- amorphous HfO2 with 6.7 OH per nm², reaction O-H* + HfCp(NMe2)3 → O-Hf(C5H5)(NMe2)2* + HNMe2 (HfCp(NMe2)3 = (cyclopentadienyl)tris(dimethylamido)hafnium) at a full inhibitor layer of 1-hexyne (bound by BuCCH + OH* → C6H9* + H2O; 5.0 per nm²), less one molecule per cell,, 1.19 nm² cell, gas at 10 Pa: transition-state theory on rev-vdW-DF2//r2SCAN+rVV10 (remark: not checked against measurements; from a constrained structure, not a true saddle; one patch of a glass that a learned potential made; the final products' energy is unknown; with estimated vibrations) log10 of the net rate per site in s⁻¹ at 150 °C, ignoring competing reactions -43.9, log10 of the net rate per site in s⁻¹ at 250 °C, ignoring competing reactions -36.9, log10 of the net rate per site in s⁻¹ at 350 °C, ignoring competing reactions -32.1